DFT results

Task: estimate the r²SCAN+rVV10 result for rhombohedral Rb3Pu3SnSe8 [No. 166].
Answer: transport spin polarization Pt -53 %

Task: estimate the r²SCAN+rVV10 result for monoclinic C24H12Cl4FeO10S8 [No. 12].
Answer: transport spin polarization Pt 1 %